DFT results

HfZr4Ag (space group P4/mmm) by HSE06 -> K0 98 GPa
rhombohedral Al₃CuSc₂ (space group R-3m) by MACE-MPA-0 (machine-learned potential) -> K0 100 GPa
trigonal Ga₂InPd₂Sc (space group P-3m1) by PBEsol -> K0 109 GPa
monoclinic Br₆InRh (space group C2) by LDA -> K0 24 GPa
rock-salt InP (space group Fm-3m) by PBEsol -> K0 85 GPa [lab value: bulk modulus = 130 GPa (6-coordinate, high-pressure phase)]
rhombohedral O₈SiSn₃ (space group R-3) by rigid-ion Morse (force field) -> K0 248 GPa
tetragonal Ag₂AuTi (space group I4/mmm) by PET-OMat-S (machine-learned potential) -> K0 120 GPa
monoclinic Bi₃CuO₆ (space group P2/m) by PBEsol -> K0 96 GPa